Computed values

## Ir₂CuZn₅ [I4/mmm], neutral Zn vacancy (V(Zn)) (next to 4 Ir and 8 Zn), 32-atom cell
r²SCAN results
DOS near EF (about ±0.4 eV): 0.320 states/eV per atom

## Rb2AgBr3Cl [Amm2], neutral Ag vacancy, 28-atom cell
rev-vdW-DF2 results
DOS near EF (about ±0.4 eV): 0.497 states/eV per atom

## SrRh₂Ga₂ [Cmme], Si-for-Ga substitution (Si(Ga)) (4-fold site), 1 in 12
GGA-PBEsol results
DOS near EF (about ±0.4 eV): 0.418 states/eV per atom

## Sc₄SbS₃ [P6₃/mmc], neutral Sb-on-Sc antisite defect (Sb(Sc)) (next to 3 S and 3 Sb), 48-atom cell
r²SCAN results
DOS near EF (about ±0.4 eV): 0.449 states/eV per atom